DFT results

When an O atom (bonded to 1 In, 2 Ga and 1 Zn; 3.24 Å from the defect) at an O vacancy holding one H (charge +1; as H on metal; the missing O was bonded to 3 In; nearest metals In at 2.0 Å, In at 2.2 Å, In at 2.2 Å, Ga at 3.0 Å and Zn at 3.1 Å) in amorphous InGaZnO_x (In/Ga/Zn molar ratio 4/2/3) is calculated with LAK on r2SCAN geometries (remark: such values missed their lab check; a learned potential made the glass), the nuclear quadrupole coupling constant C_Q of ¹⁷O is -1.56 MHz.
When trigonal BaSi2 (at the r2SCAN equilibrium geometry) is calculated with DFT-PBEsol, the Sharvin conductance per unit area through the (0001) plane is 0.292 ×10¹⁵ S/m², the Sharvin conductance per unit area through the (10-10) plane is 0.324 ×10¹⁵ S/m², the Sharvin conductance per unit area through the (11-20) plane is 0.328 ×10¹⁵ S/m² and the Sharvin conductance per unit area through the (10-11) plane is 0.308 ×10¹⁵ S/m².
We ran PBE0-D3(BJ)//ωB97X-D3(BJ) on the Ir(O2CH)2⁺ + O2CH⁻ channel in the electron-impact ion-pair dissociation of gas-phase Ir(O2CH)3 (remark: not checked against measurements) and found that its minimum energy thermochemically required for the reaction at 0 K is 8.49 eV.
We ran PBE0-D3(BJ)//ωB97X-D3(BJ) on the negative-ion formation pathway Se(CF3) + e⁻ → CF3⁻ + Se in the gas phase (remark: not checked against measurements) and found that its minimum energy thermochemically required for the reaction at 0 K is 1.10 eV.
We ran rev-vdW-DF2 on P/Ru(0001) (P at its most stable site, 1.7 atoms/nm²) and found that its maximal displacement magnitude among host atoms is 0.10 angstrom and its host strain energy E_strain is 0.18 eV.
When the nitrogen-boron pair (N_{Si}–B_{Si}) in Si (charge 0, C3v symmetry, atom: the defect's N, with 3 Si as neighbours) is calculated with DFT-r2SCAN, the on-site force constant along the stiffest axis (all other atoms fixed) is 18.6 eV/Å², the on-site force constant along the intermediate principal axis (all other atoms fixed) is 18.3 eV/Å² and the on-site IFC (softest axis, other atoms fixed) is 5.76 eV/Å².
We ran ωB97M-V//ωB97X-D3(BJ) on dissociative ionization of gaseous CaBr by electron impact to form Ca⁺ + Br + 2 e⁻ (remark: not checked against measurements) and found that its minimum energy thermochemically required for the reaction at 0 K is 9.51 eV.
When an O atom (bonded to 3 Ga; to 1 In and 3 Ga without the defect; 3.38 Å from the defect) at an O vacancy (charge +2; the missing O was bonded to 1 In and 2 Ga; nearest metals Ga at 2.1 Å, In at 2.2 Å, Ga at 2.4 Å, Zn at 3.0 Å and Ga at 3.0 Å) in a-InGaZnO4 (cooling rate 270 K/ps) is calculated with LAK on r2SCAN geometries (remark: such values missed their lab check; a learned potential made the glass; includes a lasting rearrangement of the glass), the nuclear quadrupole coupling constant C_Q of ¹⁷O is 3.95 MHz.
We ran r2SCAN+SOC + a Boltzmann size-effect model on fluorite-type In2Au (no grain boundaries, completely diffuse surface scattering, orientation average) (remark: not checked against measurements; its bulk resistivity comes from a calculation that missed its lab check) and found that its thin-film resistivity at 295 K and 5 nm thickness is 19.4 micro-ohm cm, its thin-film resistivity at 295 K and 10 nm thickness is 14.2 micro-ohm cm, its thin-film resistivity at 295 K and 20 nm thickness is 11.3 micro-ohm cm and its thin-film resistivity at 295 K and 50 nm thickness is 9.58 micro-ohm cm.
We ran ωB97M-V//ωB97X-D3(BJ) on gaseous CF3CF (remark: not checked against measurements) and found that its adiabatic EA is 1.80 eV.
We ran scalar-relativistic r2SCAN on the neon–tellurium neutral-atom pair in isolation (pair potential normalized to the Coulomb repulsion of the bare nuclei, lowest electronic state obtained) (remark: not checked against measurements) and found that its screening function Φ(R = 0.2 Å) is 0.251, its screening function Φ(R = 0.25 Å) is 0.193, its screening function Φ(R = 0.3 Å) is 0.153, its screening function Φ(R = 0.35 Å) is 0.125, its screening function Φ(R = 0.4 Å) is 0.102 and its screening function Φ(R = 0.45 Å) is 0.0829.
When triethylaluminium adsorbed on amorphous Si3N4 surface with 4.3 NH2 nm⁻² and 4.3 NH nm⁻² (A = 1.16 nm² per cell) is calculated with transition-state theory on r2SCAN+rVV10 (remark: not checked against measurements; one patch of a glass that a learned potential made; the slab has a lower form), the Arrhenius activation energy E_a,des for desorption of the intact molecule, T = 250 °C is 1.70 eV, the log10(A_des / s⁻¹) for molecular desorption at 250 °C is 19.6, the log10 of the rate coefficient for molecular desorption in s⁻¹ at 150 °C is -0.7, the log10 of the rate coefficient for molecular desorption in s⁻¹ at 250 °C is 3.2, the log10 of the rate coefficient for molecular desorption in s⁻¹ at 350 °C is 5.8 and the log10 of the rate coefficient for molecular desorption in s⁻¹ at 450 °C is 7.7.